•N≡Si2Ga dangling bond with an added H, near the interface of Si3N4 on polar-face Al0.25Ga0.75N, 1.1 Å into amorphous Si3N4 from interface 1 (metal-polar Al0.25Ga0.75N(0001)/Si3N4); HSE06 (remark: one site in one model; a lower structure may be missing; the defect moves or rebonds away from this site; not checked against measurements); binding energy (positive if bound) relative to interstitial H 5.7 Å into the amorphous Si3N4 (Fermi level at the CBM of Al0.25Ga0.75N) -0.99 eV